Formula, Method, Remark, Result
amorphous Sb9Te54Se37, r2SCAN+rVV10, a learned potential made the glass; this method failed its lab check; its conductivities tend to be low, Allen-Feldman thermal conductivity (600 K) 0.145 W/(m K)
amorphous La81Si19 oxide, r2SCAN+rVV10, a learned potential made the glass; this method failed its lab check; its conductivities tend to be low, Allen-Feldman thermal conductivity (600 K) 0.765 W/(m K)
amorphous Ge28S43Te22Se7, r2SCAN+rVV10, a learned potential made the glass; this method failed its lab check; its conductivities tend to be low, Allen-Feldman thermal conductivity (600 K) 0.154 W/(m K)
(ZrO2)0.29(TiO2)0.28(SrO)0.23(SiO2)0.2 glass, r2SCAN+rVV10, a learned potential made the glass; this method failed its lab check; its conductivities tend to be low, Allen-Feldman thermal conductivity (600 K) 0.921 W/(m K)
Si0.4Y0.32Al0.28O1.389N0.208 glass, r2SCAN+rVV10, a learned potential made the glass; this method failed its lab check; its conductivities tend to be low, Allen-Feldman thermal conductivity (600 K) 1.04 W/(m K)
(HfO2)0.94(TiO2)0.06 glass, r2SCAN+rVV10, a learned potential made the glass; this method failed its lab check; its conductivities tend to be low, Allen-Feldman thermal conductivity (100 K) 0.410 W/(m K); Allen-Feldman thermal conductivity (150 K) 0.566 W/(m K); Allen-Feldman thermal conductivity (200 K) 0.687 W/(m K); Allen-Feldman thermal conductivity (250 K) 0.776 W/(m K); Allen-Feldman thermal conductivity (400 K) 0.924 W/(m K); Allen-Feldman thermal conductivity (500 K) 0.970 W/(m K)
(HfO2)0.652(Al2O3)0.087(ZrO2)0.174(BaO)0.087 glass, r2SCAN+rVV10, a learned potential made the glass; this method failed its lab check; its conductivities tend to be low, Allen-Feldman thermal conductivity (100 K) 0.375 W/(m K); Allen-Feldman thermal conductivity (150 K) 0.520 W/(m K); Allen-Feldman thermal conductivity (200 K) 0.631 W/(m K); Allen-Feldman thermal conductivity (250 K) 0.714 W/(m K); Allen-Feldman thermal conductivity (400 K) 0.849 W/(m K); Allen-Feldman thermal conductivity (500 K) 0.892 W/(m K)
Ge46Si17Te10Se27 glass (at.%), r2SCAN+rVV10, a learned potential made the glass; this method failed its lab check; its conductivities tend to be low, Allen-Feldman thermal conductivity (100 K) 0.183 W/(m K); Allen-Feldman thermal conductivity (150 K) 0.198 W/(m K); Allen-Feldman thermal conductivity (200 K) 0.205 W/(m K); Allen-Feldman thermal conductivity (250 K) 0.209 W/(m K); Allen-Feldman thermal conductivity (400 K) 0.213 W/(m K); Allen-Feldman thermal conductivity (500 K) 0.213 W/(m K)
Si0.8La0.15Zr0.05O1.065N0.573 glass, r2SCAN+rVV10, a learned potential made the glass; this method failed its lab check; its conductivities tend to be low, Allen-Feldman thermal conductivity (600 K) 1.03 W/(m K)
amorphous Si61Y39 oxynitride with 27% N, r2SCAN+rVV10, a learned potential made the glass; this method failed its lab check; its conductivities tend to be low, Allen-Feldman thermal conductivity (600 K) 0.931 W/(m K)
amorphous In91Hf9 oxide, r2SCAN+rVV10, a learned potential made the glass; this method failed its lab check; its conductivities tend to be low, Allen-Feldman thermal conductivity (100 K) 0.458 W/(m K); Allen-Feldman thermal conductivity (150 K) 0.604 W/(m K); Allen-Feldman thermal conductivity (200 K) 0.706 W/(m K); Allen-Feldman thermal conductivity (250 K) 0.775 W/(m K); Allen-Feldman thermal conductivity (400 K) 0.878 W/(m K); Allen-Feldman thermal conductivity (500 K) 0.908 W/(m K)
Hf0.74La0.26O0.916N0.636 glass, r2SCAN+rVV10, a learned potential made the glass; this method failed its lab check; its conductivities tend to be low, Allen-Feldman thermal conductivity (100 K) 0.405 W/(m K); Allen-Feldman thermal conductivity (150 K) 0.536 W/(m K); Allen-Feldman thermal conductivity (200 K) 0.633 W/(m K); Allen-Feldman thermal conductivity (250 K) 0.704 W/(m K); Allen-Feldman thermal conductivity (400 K) 0.815 W/(m K); Allen-Feldman thermal conductivity (500 K) 0.849 W/(m K)
As22Te17Se61 glass (at.%), r2SCAN+rVV10, a learned potential made the glass; this method failed its lab check; its conductivities tend to be low, Allen-Feldman thermal conductivity (600 K) 0.140 W/(m K)
amorphous Ta42Ti27Zr21Hf10 oxide, r2SCAN+rVV10, a learned potential made the glass; this method failed its lab check; its conductivities tend to be low, Allen-Feldman thermal conductivity (100 K) 0.386 W/(m K); Allen-Feldman thermal conductivity (150 K) 0.543 W/(m K); Allen-Feldman thermal conductivity (200 K) 0.661 W/(m K); Allen-Feldman thermal conductivity (250 K) 0.749 W/(m K); Allen-Feldman thermal conductivity (400 K) 0.897 W/(m K); Allen-Feldman thermal conductivity (500 K) 0.945 W/(m K)
amorphous Ge25Sb15Se60, r2SCAN+rVV10, a learned potential made the glass; this method failed its lab check; its conductivities tend to be low, Allen-Feldman thermal conductivity (600 K) 0.160 W/(m K)
"SnO2–In2O3 glass (88.3 mol% SnO2, 11.7 mol% In2O3)", r2SCAN+rVV10, a learned potential made the glass; this method failed its lab check; its conductivities tend to be low, Allen-Feldman thermal conductivity (100 K) 0.437 W/(m K); Allen-Feldman thermal conductivity (150 K) 0.584 W/(m K); Allen-Feldman thermal conductivity (200 K) 0.687 W/(m K); Allen-Feldman thermal conductivity (250 K) 0.760 W/(m K); Allen-Feldman thermal conductivity (400 K) 0.875 W/(m K); Allen-Feldman thermal conductivity (500 K) 0.910 W/(m K)
(SnO2)0.71(WO3)0.16(MgO)0.13 glass, r2SCAN+rVV10, a learned potential made the glass; this method failed its lab check; its conductivities tend to be low, Allen-Feldman thermal conductivity (600 K) 0.826 W/(m K)
"B60C10N30 glass (at.%, mass density 2.279 g cm⁻³)", r2SCAN+rVV10, a learned potential made the glass; this method failed its lab check; its conductivities tend to be low, Allen-Feldman thermal conductivity (600 K) 2.26 W/(m K)
amorphous Zr36Ti27Hf22Y15 oxide, r2SCAN+rVV10, a learned potential made the glass; this method failed its lab check; its conductivities tend to be low, Allen-Feldman thermal conductivity (100 K) 0.442 W/(m K); Allen-Feldman thermal conductivity (150 K) 0.635 W/(m K); Allen-Feldman thermal conductivity (200 K) 0.776 W/(m K); Allen-Feldman thermal conductivity (250 K) 0.877 W/(m K); Allen-Feldman thermal conductivity (400 K) 1.04 W/(m K); Allen-Feldman thermal conductivity (500 K) 1.09 W/(m K)
Sn5Sb17Se78 glass (at.%), r2SCAN+rVV10, a learned potential made the glass; this method failed its lab check; its conductivities tend to be low, Allen-Feldman thermal conductivity (600 K) 0.140 W/(m K)
(SiO2)0.75(Al2O3)0.25 glass, r2SCAN+rVV10, a learned potential made the glass; this method failed its lab check; its conductivities tend to be low, Allen-Feldman thermal conductivity (600 K) 1.14 W/(m K)
amorphous Hf87Lu13 oxide, r2SCAN+rVV10, a learned potential made the glass; this method failed its lab check; its conductivities tend to be low, Allen-Feldman thermal conductivity (100 K) 0.420 W/(m K); Allen-Feldman thermal conductivity (150 K) 0.576 W/(m K); Allen-Feldman thermal conductivity (200 K) 0.696 W/(m K); Allen-Feldman thermal conductivity (250 K) 0.783 W/(m K); Allen-Feldman thermal conductivity (400 K) 0.924 W/(m K); Allen-Feldman thermal conductivity (500 K) 0.967 W/(m K)
Sb35Te27Se38 glass (at.%), r2SCAN+rVV10, a learned potential made the glass; this method failed its lab check; its conductivities tend to be low, Allen-Feldman thermal conductivity (600 K) 0.169 W/(m K)
(In2O3)0.279(ZnO)0.529(Ga2O3)0.191 glass, r2SCAN+rVV10, a learned potential made the glass; this method failed its lab check; its conductivities tend to be low, Allen-Feldman thermal conductivity (600 K) 0.877 W/(m K)
Sb53Te26Se21 glass (at.%), r2SCAN+rVV10, a learned potential made the glass; this method failed its lab check; its conductivities tend to be low, Allen-Feldman thermal conductivity (100 K) 0.156 W/(m K); Allen-Feldman thermal conductivity (150 K) 0.162 W/(m K); Allen-Feldman thermal conductivity (200 K) 0.165 W/(m K); Allen-Feldman thermal conductivity (250 K) 0.166 W/(m K); Allen-Feldman thermal conductivity (400 K) 0.167 W/(m K); Allen-Feldman thermal conductivity (500 K) 0.168 W/(m K)
amorphous Si55H45 at 1.650 g/cm³, r2SCAN+rVV10, a learned potential made the glass; this method failed its lab check; its conductivities tend to be low, Allen-Feldman thermal conductivity (100 K) 0.242 W/(m K); Allen-Feldman thermal conductivity (150 K) 0.301 W/(m K); Allen-Feldman thermal conductivity (200 K) 0.339 W/(m K); Allen-Feldman thermal conductivity (250 K) 0.365 W/(m K); Allen-Feldman thermal conductivity (400 K) 0.405 W/(m K); Allen-Feldman thermal conductivity (500 K) 0.417 W/(m K)
Hf0.5Y0.39Si0.11O1.475N0.22 glass, r2SCAN+rVV10, a learned potential made the glass; this method failed its lab check; its conductivities tend to be low, Allen-Feldman thermal conductivity (600 K) 0.907 W/(m K)
amorphous La50Nb50 oxide, r2SCAN+rVV10, a learned potential made the glass; this method failed its lab check; its conductivities tend to be low, Allen-Feldman thermal conductivity (600 K) 0.801 W/(m K)
Se glass, r2SCAN+rVV10, a learned potential made the glass; this method failed its lab check; its conductivities tend to be low, Allen-Feldman thermal conductivity (600 K) 0.133 W/(m K)
(SnO2)0.857(Al2O3)0.097(In2O3)0.046 glass, r2SCAN+rVV10, a learned potential made the glass; this method failed its lab check; its conductivities tend to be low, Allen-Feldman thermal conductivity (600 K) 0.926 W/(m K)
amorphous Ti40La34Al26 oxide, r2SCAN+rVV10, a learned potential made the glass; this method failed its lab check; its conductivities tend to be low, Allen-Feldman thermal conductivity (100 K) 0.427 W/(m K); Allen-Feldman thermal conductivity (150 K) 0.604 W/(m K); Allen-Feldman thermal conductivity (200 K) 0.735 W/(m K); Allen-Feldman thermal conductivity (250 K) 0.830 W/(m K); Allen-Feldman thermal conductivity (400 K) 0.984 W/(m K); Allen-Feldman thermal conductivity (500 K) 1.03 W/(m K)
Li20Nb20O60 glass (at.%), r2SCAN+rVV10, a learned potential made the glass; this method failed its lab check; its conductivities tend to be low, Allen-Feldman thermal conductivity (600 K) 0.958 W/(m K)